Computed values

- O-vacancy defect with NH added, near the a-SiO2/a-InGaZnO4 heterointerface, 3.3 angstroms inside the InGaZnO4 (amorphous) from interface 1: r2SCAN meta-GGA (remark: one site in one model; includes a wider rearrangement of the stack; a lower structure may be missing; the passivant doesn't stay bonded at the defect; an unsure charge correction; its depth differs with its charge; not checked against measurements) binding energy E_B relative to the NH radical in vacuum (electron chemical potential at the VBM of amorphous InGaZnO4, positive means bound) 3.81 eV
- O-vacancy defect with NH added, near the a-La2O3/a-SiO2 heterointerface, 1.8 angstroms inside the La2O3 (amorphous) from interface 1: HSE06 hybrid DFT (remark: one site in one model; not checked against measurements) E_bind (>0 = bound) relative to free NH•, charge 0 before and after 6.48 eV
- an O vacancy with added NH near the interface of amorphous HfO2 on amorphous SiO2, 0.3 Å into the amorphous HfO2 from interface 1: HSE06 hybrid DFT (remark: one site in one model; not checked against measurements) E_bind (>0 = bound) relative to free NH•, charge +1 before and after 4.66 eV, E_bind (>0 = bound) relative to free NH•, charge 0 before and after 6.02 eV